First-principles data

With r²SCAN, we obtain for a two-dimensional structure of Sn3Se4S2 (remark: doubtful) an effective mass of electrons of 0.34 m0.

Calculations on FeRhPtAl (Pmmm) with DFT-LDA yield a net magnetization of 0.92 μ_B/atom.

With r²SCAN, we obtain for TaMoC2 (P-3m1) a formation energy per atom of -0.14 eV per atom.

Calculations on Na4AgCl5 (Immm) with PW91 yield an effective mass of electrons of 0.43 m0.